Calculated properties

amorphous mixed oxide of indium, gallium and zinc in the atomic proportions 5:1:6, O atom (bonded to 4 Zn; 2.90 Å from the defect) at an O vacancy with one H 3.7 Å away (charge -1; as H on metal; the missing O was bonded to 2 In and 2 Zn; the metals nearest to the vacant site are Zn at 1.8 Å, In at 2.0 Å, Zn at 2.3 Å, In at 2.7 Å and In at 3.4 Å); r²SCAN (remark: such values missed their lab check; a learned potential made the glass; it may ionize in a larger cell; metals trap two of the electrons, and in HSE06 such forms are almost never as stable as charge +1; the sign means little, as η is near 1); quadrupole coupling C_Q of ¹⁷O 2.43 MHz; field-gradient asymmetry η 0.93
amorphous In-Ga-O with In:Ga = 1:1, O atom (bonded to 1 In and 2 Ga; 3.32 Å from the defect) at interstitial H (charge -1; as a hydroxyl; nearest metals In at 2.4 Å, Ga at 2.4 Å, Ga at 2.5 Å, Ga at 2.8 Å and Ga at 3.1 Å); HSE06 on r²SCAN geometries (remark: such values missed their lab check; a learned potential made the glass; it may ionize in a larger cell; metals trap two of the electrons, and in HSE06 such forms are almost never as stable as charge +1); quadrupole coupling C_Q of ¹⁷O 5.85 MHz
amorphous In-Ga-Zn oxide (In:Ga:Zn = 2:3:1), O atom (bonded to 1 In, 2 Ga and 1 Zn; 3.95 Å from the defect) at interstitial H (charge -1; as a hydroxyl; nearest metals In at 2.6 Å, Ga at 2.8 Å, In at 2.9 Å, Ga at 3.0 Å and In at 3.1 Å); HSE06 on r²SCAN geometries (remark: such values missed their lab check; a learned potential made the glass; metals trap two of the electrons, and in HSE06 such forms are almost never as stable as charge +1; includes a lasting rearrangement of the glass); quadrupole coupling C_Q of ¹⁷O -1.91 MHz
amorphous Ga-Zn-O with Ga:Zn = 1:1, O atom (bonded to 2 Ga and 1 Zn; 2.68 Å from the defect) at an O vacancy (charge 0; the missing O was bonded to 2 Ga and 1 Zn; nearest metals Ga at 1.2 Å, Ga at 1.6 Å, Zn at 2.1 Å, Zn at 2.8 Å and Ga at 3.2 Å); LAK on r²SCAN geometries (remark: such values missed their lab check; a learned potential made the glass); quadrupole coupling C_Q of ¹⁷O 4.69 MHz
amorphous Ga-Zn-O with Ga:Zn = 1:2, O atom (bonded to 1 Ga and 3 Zn; 3.79 Å from the defect) at an O vacancy holding two H (charge 0; as two H on metals; the missing O was bonded to 1 Ga and 3 Zn; nearest metals Zn at 2.0 Å, Ga at 2.2 Å, Zn at 2.3 Å, Zn at 2.3 Å and Ga at 3.3 Å); HSE06 on r²SCAN geometries (remark: such values missed their lab check; a learned potential made the glass); quadrupole coupling C_Q of ¹⁷O -2.74 MHz
amorphous InGaZnO4 generated with a cooling rate of 3 K/ps, O atom (bonded to 1 In, 1 Ga and 1 Zn; 3.90 Å from the defect) at an O vacancy holding two H (charge +2; as one H on metal and a hydroxyl; the missing O was bonded to 2 In and 2 Zn; nearest metals In at 2.1 Å, In at 2.1 Å, Zn at 2.2 Å, Zn at 2.5 Å and Ga at 3.4 Å); LAK on r²SCAN geometries (remark: such values missed their lab check; a learned potential made the glass); quadrupole coupling C_Q of ¹⁷O -2.78 MHz
amorphous Ga-Zn oxide (Ga:Zn = 5:1), O atom (bonded to 3 Ga; 3.86 Å from the defect) at an O vacancy (charge 0; the missing O was bonded to 3 Ga; nearest metals Ga at 1.4 Å, Ga at 1.6 Å, Ga at 2.0 Å, Ga at 2.8 Å and Zn at 3.1 Å); LAK on r²SCAN geometries (remark: such values missed their lab check; a learned potential made the glass); quadrupole coupling C_Q of ¹⁷O 5.03 MHz
amorphous In-Ga-O with In:Ga = 1:2, O atom (bonded to 1 In and 2 Ga; 3.20 Å from the defect) at an O vacancy (charge 0; the missing O was bonded to 2 In and 1 Ga; nearest metals In at 1.8 Å, Ga at 1.8 Å, In at 2.5 Å, Ga at 3.6 Å and Ga at 3.6 Å); r²SCAN (remark: such values missed their lab check; a learned potential made the glass); quadrupole coupling C_Q of ¹⁷O -4.11 MHz; field-gradient asymmetry η 0.75